transition-state theory on optB88-vdW//r2SCAN+rVV10 run on aminated monoclinic HfO2(001), with 3.8 bridging NH2 and 3.8 bridging OH per nm², reaction [C4H9S]* + HfCl4 → Cl* + [C4H9S]HfCl3 at a full inhibitor layer of butanethiol (bound by BuSH + NH2* → C4H9S* + NH3; 3.8 per nm²), 1.06 nm² cell, gas at 10 Pa (remark: not checked against measurements; from a constrained structure, not a true saddle; in the adsorbed product the ligand only bridges to the surface; the constraint may raise the top; the slab has a lower form; with estimated vibrations) finished: log10 of the net rate per site in s⁻¹, ignoring competing reactions (150 °C) = -8.5, log10 of the net rate per site in s⁻¹, ignoring competing reactions (250 °C) = -7.1, log10 of the net rate per site in s⁻¹, ignoring competing reactions (350 °C) = -6.1